DFT results

When MgO (space group Fm-3m) (-2% uniaxial strain along [001]) is calculated with LAK, the ΔE vs. the undeformed cell is 2.485 meV/atom and the axial stress under uniaxial loading (tensile positive) is -6.287 GPa.
When FLaO3Te (space group P-1, no. 2) (+0.5% uniaxial strain parallel to [100]) is calculated with PET-OMat-S (machine-learned potential), the ΔE vs. the undeformed cell is 0.128 meV/atom and the axial stress under uniaxial loading (tensile positive) is 0.430 GPa.
When C (space group Fd-3m) (-2.4% biaxial strain in the (110) plane) is calculated with PET-OMAD-S (machine-learned potential), the ΔE vs. the undeformed cell is 24.95 meV/atom and the mean in-plane normal stress in the tension-positive convention is -31.44 GPa.
When CsH2RbS2 (space group Pm, no. 6) (biaxial ε∥ = +0.75%, (100) plane) is calculated with PET-OMat-S (machine-learned potential), the ΔE vs. the undeformed cell is 0.184 meV/atom and the mean in-plane normal stress in the tension-positive convention is 0.137 GPa.